According to PBEsol+DMFT at 600 K, paramagnetic, Ba3IrO5 (space group Immm) has a mass enhancement by DMFT of 1.38, an electronic heat capacity coefficient γ by DMFT, per formula unit of 7.3 mJ/(mol K²), an instantaneous local moment by DMFT of 1.337 μB, a lasting local moment by DMFT of 0.29 μB and a paramagnet's gap by DMFT of 0.0 eV.

According to PBEsol+DMFT at 600 K, paramagnetic, TaSc₃N₄ (space group #65) has a mass enhancement by DMFT of 1.03, an electronic heat capacity coefficient γ by DMFT, per formula unit of 4.3 mJ/(mol K²), an instantaneous local moment by DMFT of 1.514 μB, a lasting local moment by DMFT of 0.07 μB and a paramagnet's gap by DMFT of 0.0 eV.

At the r²SCAN+DMFT at 600 K, paramagnetic level, GaTi4N3 (space group P63/mmc) shows a mass enhancement by DMFT of 1.17, an electronic heat capacity coefficient γ by DMFT, per formula unit of 4.5 mJ/(mol K²), an instantaneous local moment by DMFT of 1.507 μB, a lasting local moment by DMFT of 0.09 μB and a paramagnet's gap by DMFT of 0.0 eV.

According to PBEsol+DMFT at 600 K, paramagnetic, Nb₄LaO₆ (space group #123) has a mass enhancement by DMFT of 1.16, an electronic heat capacity coefficient γ by DMFT, per formula unit of 16.5 mJ/(mol K²), an instantaneous local moment by DMFT of 1.574 μB, a lasting local moment by DMFT of 0.20 μB and a paramagnet's gap by DMFT of 0.0 eV.

At the PBEsol+DMFT at 600 K, paramagnetic level, Ir₂Ba₄O₉ (space group #164) shows a mass enhancement by DMFT of 2.20, an electronic heat capacity coefficient γ by DMFT, per formula unit of 120.0 mJ/(mol K²), an instantaneous local moment by DMFT of 1.751 μB, a lasting local moment by DMFT of 1.08 μB and a paramagnet's gap by DMFT of 0.0 eV.

According to PBEsol+DMFT at 600 K, paramagnetic, Li3Cu2O4 (space group C2/m) has a mass enhancement by DMFT of 2.24, an electronic heat capacity coefficient γ by DMFT, per formula unit of 31.0 mJ/(mol K²), an instantaneous local moment by DMFT of 0.879 μB, a lasting local moment by DMFT of 0.42 μB and a paramagnet's gap by DMFT of 0.0 eV.

According to PBEsol+DMFT at 600 K, paramagnetic, ScTi5N6 (space group C2/m) has a mass enhancement by DMFT of 1.19, an electronic heat capacity coefficient γ by DMFT, per formula unit of 12.4 mJ/(mol K²), an instantaneous local moment by DMFT of 1.425 μB, a lasting local moment by DMFT of 0.09 μB and a paramagnet's gap by DMFT of 0.0 eV.

According to r²SCAN+DMFT at 600 K, paramagnetic, Ti₈GaN₄ (space group #87) has a mass enhancement by DMFT of 1.16, an electronic heat capacity coefficient γ by DMFT, per formula unit of 19.0 mJ/(mol K²), an instantaneous local moment by DMFT of 1.54 μB, a lasting local moment by DMFT of 0.08 μB and a paramagnet's gap by DMFT of 0.0 eV.

According to PBEsol+DMFT at 600 K, paramagnetic, NiCuSr₂N₂ (space group #47) has a mass enhancement by DMFT of 1.27, an electronic heat capacity coefficient γ by DMFT, per formula unit of 9.1 mJ/(mol K²), an instantaneous local moment by DMFT of 0.973 μB, a lasting local moment by DMFT of 0.18 μB and a paramagnet's gap by DMFT of 0.0 eV.

According to PBEsol+DMFT at 600 K, paramagnetic, NiGdSrO₄ (space group #107) has a mass enhancement by DMFT of 2.40, an electronic heat capacity coefficient γ by DMFT, per formula unit of 7.7 mJ/(mol K²), a largest instantaneous local moment along one axis by DMFT of 1.35 μB, a paramagnet's largest lasting local moment along one axis by DMFT of 0.55 μB and a gap of the paramagnet by DMFT of 0.0 eV.

According to PBEsol+DMFT at 600 K, paramagnetic, Ti4SiN3 (space group P63/mmc) has a mass enhancement by DMFT of 1.17, an electronic heat capacity coefficient γ by DMFT, per formula unit of 10.4 mJ/(mol K²), an instantaneous local moment by DMFT of 1.544 μB, a lasting local moment by DMFT of 0.10 μB and a paramagnet's gap by DMFT of 0.0 eV.

At the r²SCAN+DMFT at 600 K, paramagnetic level, IrCa₂N₂ (space group #139) shows a mass enhancement by DMFT of 1.20, an electronic heat capacity coefficient γ by DMFT, per formula unit of 10.1 mJ/(mol K²), an instantaneous local moment by DMFT of 1.287 μB, a lasting local moment by DMFT of 0.22 μB and a paramagnet's gap by DMFT of 0.0 eV.